Compound, Space group, Case, Method, Remark, Result
orthorhombic AgNiSbS3, #19, Ni_Ag, r2SCAN with HSE06 band edges, -, (+1/0) donor level above the valence band 0.87 eV; (+1/0) donor level below the conduction band 0.85 eV; (0/−1) acceptor level above the valence band 1.40 eV; (0/−1) acceptor level below the conduction band 0.33 eV
orthorhombic intermetallic Co5Al3, #65, "(010) face, terminated by Co2Al2 over Co3Al", DFT-r2SCAN, -, E_vac − E_F 4.75 eV
tetragonal AgZnVO4 (silver zinc vanadium oxide), #82, vanadium-on-zinc antisite defect, r2SCAN with HSE06 band edges, further charges may be stable, emission FWHM at 300 K for electron capture in charge state +2 0.55 eV
rutile SnO2, #136, Al_Sn, r2SCAN with HSE06 band edges, further charges may be stable, (0/−1) acceptor level above the valence band 1.11 eV; (0/−1) acceptor level below the conduction band 1.73 eV
VO(PO4), P4/n, "O vacancy, site 2c at 0.25 0.25 0.75, in the growth that favours it most", r2SCAN+rVV10 with HSE06 band edges, further charges may be stable, defect formation energy at the valence band maximum (q = +2) -3.12 eV; defect formation energy at the valence band maximum (q = +1) -1.74 eV
monoclinic As2Se3, #12, "Ge_As, Wyckoff position 4i (0.3, 0, 0.86)", DFT-HSE06, further charges may be stable, (+1/−1) transition level above the valence band 0.53 eV; (+1/−1) transition level below the conduction band 0.47 eV
tetragonal Ba3ZnON2, #123, "La_Ba, site multiplicity 2, Wyckoff letter h, frac. coords 0.5 0.5 0.28", DD-RSH-CAM, further charges may be stable, (+1/0) donor level above the valence band 1.77 eV; (+1/0) donor level below the conduction band 0.00 eV
elpasolite Cs2NaBiF6, #225, "(110) face, terminated by a half-occupied layer of F over Cs2NaBiF2, from the bulk band edges", DFT-r2SCAN, -, electron affinity χ 1.32 eV
monoclinic Na2Sb4O7, #15, "Sn_Sb, Wyckoff site 8f, x = 0.14, y = 0.25, z = 0.68", r2SCAN with HSE06 band edges, -, emission FWHM at 300 K for electron capture in charge state 0 0.65 eV
tetragonal ordered Mg0.5Cd0.5Se, #115, "V_Mg, growth conditions giving the lowest defect formation energy", r2SCAN+rVV10 with HSE06 band edges, -, energy of defect formation with the Fermi level at the gap centre 1.79 eV
theta-Al2O3, -, Mg_Al-Mg_Al associate, DFT-HSE06, -, "pair binding energy ((Mg_Al–Mg_Al)^{•} formed from Mg_Al^{×} + Mg_Al^{•}, positive means attraction) 0.31 eV; pair binding energy ((Mg_Al–Mg_Al)^{×} formed from Mg_Al^{×} + Mg_Al^{×}, positive means attraction) -0.01 eV; pair binding energy ((Mg_Al–Mg_Al)′ formed from Mg_Al′ + Mg_Al^{×}, positive means attraction) -0.14 eV; pair binding energy ((Mg_Al–Mg_Al)′′ formed from Mg_Al′ + Mg_Al′, positive means attraction) -0.58 eV"
tetragonal La2Pd2O5 (lanthanum palladium oxide), #84, La_Pd, r2SCAN with HSE06 band edges, further charges may be stable, (+1/0) donor level above the valence band 2.08 eV; (+1/0) donor level below the conduction band 0.79 eV
MgTa2O6, P42/mnm, "O vacancy, site 8j at 0.3 0.3 0.32", r2SCAN with HSE06 band edges, further charges may be stable, "spectral width of the emission at T = 300 K (h⁺ capture, initial q = +1) 0.68 eV"
2H-WSe2, P63/mmc, Co on W's site, r2SCAN+rVV10 with HSE06 band edges, -, (+1/0) donor level above the valence band 0.11 eV; (+1/0) donor level below the conduction band 1.39 eV; (0/−1) acceptor level above the valence band 0.76 eV; (0/−1) acceptor level below the conduction band 0.74 eV; (−1/−2) double acceptor level above the valence band 1.06 eV; (−1/−2) double acceptor level below the conduction band 0.44 eV
olivine-type Ca2SiSe4, -, "Si_i, growth conditions giving the lowest defect formation energy", r2SCAN+rVV10 with HSE06 band edges, -, defect formation energy at the valence band maximum (q = -2) 8.24 eV
monoclinic ordered AgAlTe0.5S1.5, #5, "Ni_Al, growth conditions giving the lowest defect formation energy", r2SCAN with HSE06 band edges, further charges may be stable, energy of defect formation with the Fermi level at the gap centre 1.08 eV
rhombohedral RbYS2 (rubidium yttrium sulfide), #166, "(0001) face, terminated by a half-occupied layer of Rb over S", r2SCAN+rVV10, -, surface energy per unit area 0.65 J m⁻²
rhombohedral Mn3RhSe6 (manganese rhodium selenide), #146, "(0001) face, terminated by Mn over 3 Se and Rh", DFT-r2SCAN, -, E_vac − E_F 5.75 eV
Ba3Al4O9, P-1, "Cl on O's site, site 2i at 0.04 0.79 0.37, in the growth that favours it most", r2SCAN with HSE06 band edges, further charges may be stable, defect formation energy at the valence band maximum (q = +1) -2.01 eV; defect formation energy at the valence band maximum (q = -1) 8.10 eV
YRuSi, Pnma, "(101) surface, ending in Y over YSi", DFT-r2SCAN, -, surface energy per unit area 1.26 J m⁻²
diamond cubic Si, -, Se_Si-F_i associate, DFT-HSE06, -, "pair binding energy (Fermi energy at the valence band edge, positive means attraction) 0.13 eV; pair binding energy (Fermi energy at mid-gap, positive means attraction) 1.24 eV; pair binding energy (Fermi energy at the conduction band edge, positive means attraction) 0.95 eV; pair binding energy (neutral defects, positive means attraction) 1.63 eV"
tetragonal LaCo2As2 (lanthanum cobalt arsenide), #139, "(001) face, terminated by a half-occupied layer of La over As", DFT-r2SCAN, -, displacement of surface lanthanum atoms away from the middle of the slab -0.43 Å
trigonal Sr2Zn2O2SeS, #156, V_S, r2SCAN with HSE06 band edges, -, number of singly occupied orbitals in the +2 charge state 0.00; number of singly occupied orbitals in the 0 charge state 0.00; number of singly occupied orbitals in the -1 charge state 1; number of singly occupied orbitals in the -2 charge state 0.00
InP, F-43m, "Pt migration by the interstitial mechanism, zinc-blende, charge 0", DFT-HSE06, -, E_mig for 3D diffusion 0.91 eV
4H-SiC, #186, Cl_C-V_C associate, DFT-HSE06, Cl_C–v_C(-1) has rearranged away from the named sites, total magnetisation (charge state -1) 0 Bohr magnetons
calcium titanate-type MgAl2O4, -, "(001) face, terminated by a half-occupied layer of O over Al", DFT-r2SCAN, -, displacement of surface oxygen atoms away from the middle of the slab -0.04 Å
MnRu6Si5, Cmmm, "(100) surface, ending in MnRu6Si5 over MnRu6Si5", DFT-r2SCAN, -, isotropic surface stress f (tensile positive) 4.1 N/m
tetragonal ordered Cd0.5Zn0.5Se, #122, "(102) face, terminated by Se over Cd2Zn2Se2, from the bulk band edges", r2SCAN+rVV10, -, ionization potential 5.97 eV
tetragonal Ag2MgSnSe4 (silver magnesium tin selenide), #82, "V_Se, growth conditions giving the lowest defect formation energy", r2SCAN+rVV10 with HSE06 band edges, further charges may be stable, energy of defect formation with the Fermi level at the gap centre 1.87 eV
tetragonal La2RhAl4Ge2 (lanthanum rhodium aluminum germanide), #139, "(101) face, terminated by Al over Ge", DFT-r2SCAN, -, displacement of surface aluminum atoms away from the middle of the slab -0.21 Å
cubic CaF2 (calcium fluoride), #225, La_Ca-Y_Ca associate, DFT-HSE06, -, total magnetisation (charge state +2) 0 Bohr magnetons; total magnetisation (charge state +1) 1 Bohr magnetons
wurtzite GaN, #186, As_N-F_i associate, DFT-r2SCAN, As_N–F_i can rearrange into a lower defect; the host may rearrange around As_N–F_i(+3), metastable (+3/+2) triple donor level above the valence band 0.40 eV